{"compound": "a-SiO2 (4.1 OH/nm²)", "system": "C atom (in C7H6O; bonded to 3 C) of reacted benzaldehyde (inserted into a surface Si-O bond), adsorbate coverage of 0.69 per nm²", "method": "HSE06 ΔSCF on r2SCAN+rVV10 geometries", "remark": "its lab check passed, but had no case like this; one small patch, and a learned potential made the glass; the surface is metastable, as it has a lower form; other products may be lower", "C 1s BE (vs. E_vac of the adsorbate-free surface, one-point calibration to experiment) [eV]": 290.32}
{"compound": "Ru(0001), with a full layer of H in fcc hollows", "system": "C atom (bonded to H and 2 C, and to 2 Ru of the surface) of intact adsorbed 3-hexyne, coverage 0.99 per nm²", "method": "PBEsol ΔSCF on r2SCAN+rVV10 geometries", "remark": "its lab check passed, but had no case like this; at best metastable, as a reacted form is lower; a bond of the surface opens", "binding energy Eb of the carbon 1s level with respect to the Fermi energy after calibration to one experimental line [eV]": 284.31}
{"compound": "uncovered (110) face of molybdenum", "system": "C atom (bonded to 3 C and Ru; C-C 1.41 to 1.50 Å, C-Ru 2.20 Å; one of 2 alike) of intact adsorbed (2,4-dimethylpentadienyl)(ethylcyclopentadienyl)ruthenium, adsorbate coverage of 0.89 per nm²", "method": "r2SCAN ΔSCF on r2SCAN+rVV10 geometries", "remark": "its lab check passed, but had no case like this; partly dissociated, with a bond stretched by over 18%", "binding energy Eb of the carbon 1s level with respect to the Fermi energy after calibration to one experimental line [eV]": 284.84}
{"compound": "Ir(111) slab with a p(2×2) array of O adatoms in threefold fcc positions (¼ monolayer)", "system": "C atom (bonded to H, 2 C and Mg; one of 5 alike) of intact adsorbed MgCp2, adsorbate coverage of 0.98 per nm²", "method": "RPBE ΔSCF on r2SCAN+rVV10 geometries", "remark": "its lab check passed, but had no case like this; partly dissociated, with a bond stretched by over 18%", "binding energy Eb of the carbon 1s level with respect to the Fermi energy after calibration to one experimental line [eV]": 283.85}
{"compound": "clean (-111) face of HfO2 in the monoclinic phase", "system": "C atom (in C5HF6O2; bonded to 3 F and C; C-F 1.32 to 1.38 Å, C-C 1.53 Å) of reacted hexafluoroacetylacetone (enol) (split into C5HF6O2 (on Hf) and H (on O)), adsorbate coverage of 0.76 per nm²", "method": "r2SCAN ΔSCF on r2SCAN+rVV10 geometries", "remark": "its lab check passed, but had no case like this; other products may be lower; less sure, as electrons probably drifted into a level that the hole pulls down", "C 1s BE (vs. E_vac of the adsorbate-free surface, one-point calibration to experiment) [eV]": 298.15}
{"compound": "amorphous Al2O3 with a surface fluorine density of 7.2 nm⁻²", "system": "C atom (bonded to O and Co; C-O 1.18 Å, C-Co 1.67 Å) of intact adsorbed CoCp(CO)2, adsorbate coverage of 0.90 per nm²", "method": "HSE06 ΔSCF on r2SCAN+rVV10 geometries", "remark": "its lab check passed, but had no case like this; one small patch, and a learned potential made the glass; the surface is metastable, as it has a lower form; a bond of the surface opens", "C 1s BE (vs. E_vac of the adsorbate-free surface, one-point calibration to experiment) [eV]": 293.81}